First-principles data

clean Co(0001) surface, surface Co atom (bonded to 9 Co, and to 2 O of the adsorbate; 0.3 Å above the adsorbate-free surface's top heavy atom) beside the adsorbed product of the step O2 → O* + O* (O2 dissociates at its O-O bond), surface coverage 1.19 nm⁻² by RPBE ΔSCF on r2SCAN+rVV10 geometries (remark: its calibration, in a metal, may not carry over; the product may have lower forms; about the mean of a spin-split line) => core-level Co 2p3/2 binding energy (from the Fermi level, calibrated to one measured line) 778.30 eV